{"formula": "NiAu2", "sg": "C2/m", "case": "at 4 GPa", "xc": "HSE", "magnetization M [μB/atom]": 0.31}
{"formula": "Mn2 Sn1 W3", "sg": "Cmmm", "xc": "r²SCAN", "V/N [Å³/atom]": 16.0}
{"formula": "Rh3Ni3Ru2Al8", "sg": "P4/mmm", "case": "P4/mmm order with 67% unlike pairs", "xc": "LDA", "remark": "doubtful: it includes the strain energy of another functional's geometry", "E_form [eV/atom]": -0.84}
{"formula": "Co1 Ga2 Hg1 Sr1", "sg": "P4/mmm", "xc": "TM", "spectral reflectance at 589 nm [%]": 56.20, "extinction coefficient k at 589 nm": 3.376, "n at 193 nm": 0.932, "extinction coefficient k at 193 nm": 1.895}